Computed values

formula & symmetry & case & theory & result \\
\hline
Cs₂SSe₄Ta₂Te & P1 & with the lattice vectors of Cs₂V₂TeSSe₄ & DFT-LDA & density of states N(E) averaged over approximately EF ± 0.2 eV 0.219 states/eV per atom \\
Co₃TlAl₂ intermetallic & P4/mmm & - & HSE & density of states N(E) averaged over approximately EF ± 0.2 eV 0.241 states/eV per atom; isotropic shear modulus μ (Hill approximation) 93.52 GPa; Hill-averaged Young's modulus 236.7 GPa; elastic stiffness constant C11 322.5 GPa; elastic stiffness constant C12 91.07 GPa; elastic stiffness constant C13 106.4 GPa \\
Sn3SiGe4 & Cm & at 1.5 GPa & optB86b-vdW & density of states N(E) averaged over approximately EF ± 0.2 eV 0.104 states/eV per atom \\
BaCdIn₃ intermetallic & I-4m2 & -2% uniaxial strain parallel to [100] & r2SCAN+SOC & density of states N(E) averaged over approximately EF ± 0.2 eV 0.285 states/eV per atom \\
β-SiZr & Cmcm & - & r2SCAN+SOC & density of states N(E) averaged over approximately EF ± 0.2 eV 0.268 states/eV per atom \\
PtCu₂Zn₃ intermetallic & P4/mmm & with the lattice vectors of PtAu₂Zn₃ & GGA-PBEsol & density of states N(E) averaged over approximately EF ± 0.2 eV 0.281 states/eV per atom \\
TiSnPtSe6 & P3m1 & +1.2% biaxial strain in the (0001) plane & rVV10 & density of states N(E) averaged over approximately EF ± 0.2 eV 0.301 states/eV per atom; strain energy 2.673 meV/atom; average in-plane stress (tensile positive) 1.447 GPa \\
MoSi2-type AlAu2 & I4/mmm & - & TPSS & density of states N(E) averaged over approximately EF ± 0.2 eV 0.234 states/eV per atom; average Fermi velocity 11.70 10⁵ m/s \\